Q: What does HSE06 give for an undercoordinated C site (three Si neighbors, one dangling bond) to which F has been added near the boundary between SiO2 and the polar planes of 4H-SiC (model 3) (0.9 Å from the SiO2/4H-SiC(000-1) C-face interface (interface 2), on the 4H-SiC side) (remark: one site in one model)?
A: The net spin magnetic moment in charge state -1 is 1 Bohr magnetons, the closest-neighbor bond length of the F atom, to C, charge state -1 is 1.426 angstrom, the IAO charge of the F atom, charge state -1 is -0.32 e and the maximum on-site spin moment from Hirshfeld partitioning, on C, charge state -1 is 0.49 Bohr magnetons.

Q: What does HSE06 give for V_N near the Si3N4/Si(111) interface (z = 4.2 Å into a-Si3N4 (z = 0 at interface 2), bonding neighbors: 3 Si) (remark: one site in one model)?
A: The net spin magnetic moment in charge state 0 is 1 Bohr magnetons, the shortest Si···Si separation across the vacancy, charge state 0 is 2.46 angstrom and the maximum on-site spin moment from Hirshfeld partitioning, on Si, charge state 0 is 0.49 Bohr magnetons.